r²SCAN+SOC gives a substitutional Ge impurity at the In site in In2Sc3YN6 in P-3m1 (1 out of 8) (remark: doubtful: it includes the strain energy of another functional's geometry) a substitution energy E_sub of 1.7 eV.
PBEsol gives a substitutional Sn impurity at the Bi site (12-fold site) in Bi5GaBa2 in I4mm (1 out of 20) (remark: doubtful) a substitution energy E_sub of -0.1 eV.
r²SCAN+D3(BJ)-ATM predicts that a substitutional S impurity at the O site in Zr6NO in R32 (1 out of 4) (remark: doubtful: a label or description may not fit the structure that was computed) has a substitution energy E_sub of 2.6 eV.
vdW-DF3-opt1 gives a substitutional S impurity at the N site (site 4 of 8) in Sc5Y3N8 in Cm (1 out of 16) (remark: doubtful: it includes the strain energy of another functional's geometry) a substitution energy E_sub of 0.6 eV.
PET-MAD-S 1.6 (machine-learned potential) gives a substitutional Pd impurity at the Pt site in In3Pt2 in P-3m1 (1 out of 18) a substitution energy E_sub of 0.0 eV.
GAM predicts that a substitutional Se impurity at the S site (next to 3 W) in a sheet of SnW2TaS8 (1 out of 32) has a substitution energy E_sub of 0.3 eV.
r²SCAN predicts that a substitutional Sb impurity at the Si site (site 3 of 3) in Au5Ca4Si3 in Cm (1 out of 9) has a substitution energy E_sub of -0.2 eV.
MACE-MPA-0 (machine-learned potential) predicts that a substitutional Zn impurity at the Si site (9-fold site) in Ta5Si3 in Fmmm (1 out of 12) has a substitution energy E_sub of 1.7 eV.
SOGGA predicts that a substitutional Hg impurity at the Cd site (site 3 of 3) in Zn2Cd3S3Te2 in Cm (1 out of 9) has a substitution energy E_sub of 0.7 eV.
PET-OMAD-S (machine-learned potential) predicts that Se substituting for Te (site 2 of 3) in Sc5Te8 in C2/m (1 in 16) has a substitution energy E_sub of -0.7 eV.
PET-MAD-S 1.6 (machine-learned potential) gives Si substituting for Al in Ti2IrPtCu2Al2 in P-4m2 (1 in 8) a substitution energy E_sub of 0.5 eV.
PBEsol gives a substitutional Ga impurity at the Al site in AlY2Mg in P4/mmm (1 out of 8) a substitution energy E_sub of -0.3 eV.
BEEF-vdW predicts that Br substituting for Se in Sn4SeTe3 in Cmmm (1 in 4) has a substitution energy E_sub of 0.0 eV.
OFR2 gives a substitutional Ge impurity at the As site (next to 6 Zr) in Zr3HfSb2As2 in P3m1 (1 out of 8) (remark: doubtful: it includes the strain energy of another functional's geometry) a substitution energy E_sub of 0.9 eV.
TM gives a substitutional Ti impurity at the W site in Mo4WNb3 in P4/mmm (1 out of 4) (remark: doubtful: it includes the strain energy of another functional's geometry) a substitution energy E_sub of -0.2 eV.
N12 gives a substitutional Pb impurity at the Na site (site 1 of 2) in GaNiNa2F7 in Imma (1 out of 8) (remark: not the ground state; doubtful: it includes the strain energy of another functional's geometry) a substitution energy E_sub of 2.4 eV.
MACE-MPA-0 (machine-learned potential) predicts that a substitutional vanadium impurity at the Hf site in Ta4ZrHf in F-43m (1 out of 4) has a substitution energy E_sub of 1.7 eV.
MACE-MPA-0 (machine-learned potential) predicts that a substitutional Sb impurity at the Nb site in MoNbTa2Se8 in P-6m2 (1 out of 4) (remark: doubtful: it includes the strain energy of another functional's geometry) has a substitution energy E_sub of 3.5 eV.
BLYP gives a substitutional Cd impurity at the Ta site in gamma-Ta2Ba4O9 in P6_3/m (1 out of 4) (remark: doubtful: it includes the strain energy of another functional's geometry) a substitution energy E_sub of 12.3 eV.
r²SCAN+D3(BJ)-ATM+SOC gives a substitutional Zn impurity at the In site in InPtRh2 in P4/mmm (1 out of 8) a substitution energy E_sub of 0.4 eV.
PET-OMAD-S (machine-learned potential) predicts that a substitutional Zn impurity at the Cu site in Bi3Hf2Cu in P-4m2 (1 out of 4) has a substitution energy E_sub of -0.4 eV.
PET-OMAD-S (machine-learned potential) predicts that Na substituting for Sr (site 2 of 2) in Sr2CuSi in R3m (1 in 26) has a substitution energy E_sub of 0.3 eV.
MACE-MPA-0 (machine-learned potential) gives a substitutional Ni impurity at the Ru site in Pd3RuSc4 in P4/mmm (1 out of 4) a substitution energy E_sub of 0.4 eV.
LDA predicts that a substitutional Ba impurity at the K site (site 1 of 2) in K2RbCs3Sb2 in P3m1 (1 out of 8) (remark: doubtful: it includes the strain energy of another functional's geometry) has a substitution energy E_sub of -0.1 eV.